Simulation summary

PBEsol on HSE06 geometries predicts that the Sc_Hf–Mg_Hf center in polar orthorhombic hafnium oxide (Pca2_1, No. 29) (charge 0, spin 1/2, about C1 symmetry, nucleus: Hf with 7 O at 2.05 to 2.21 Å, 2.16 Å from the atom with the most spin) (remark: a lower, rearranged state exists; the electron may be partly the host's own) has a Voronoi spin population of the atom of -0.011 electrons.
r2SCAN on HSE06 geometries predicts that a pair made of vanadium replacing Si and Si on the C site in 4H-silicon carbide (P6_3mc, No. 186) (4H polytype, charge -1, spin 1, on the quasi-cubic site of C and the quasi-cubic site of Si, about C3v symmetry, nucleus: Si with 4 C at 1.83 to 1.94 Å and 1 V at 2.64 Å, 2.64 Å from the atom with the most spin, mean of 3 alike) has a Voronoi spin population of the atom of 0.029 electrons.
PBEsol on HSE06 geometries predicts that W on Hf's site in HfZrO4 (Pc) (polar orthorhombic phase, Hf and Zr in alternate (001) planes, charge +1, spin 1/2, about C1 symmetry, nucleus: Zr with 7 O at 2.03 to 2.28 Å, 3.49 Å from the atom with the most spin) has a Voronoi spin population of the atom of 0.005 electrons.
r2SCAN on HSE06 geometries predicts that the Cr_i–Au_Si center in diamond cubic silicon (charge 0, spin 3/2, about C3v symmetry, nucleus: Si with 4 Si at 2.36 to 2.42 Å and 1 Cr at 2.75 Å, 2.75 Å from the atom with the most spin, mean of 3 alike) (remark: may be spin-contaminated; sensitive to the k-mesh) has a Voronoi spin population of the atom of 0.043 electrons.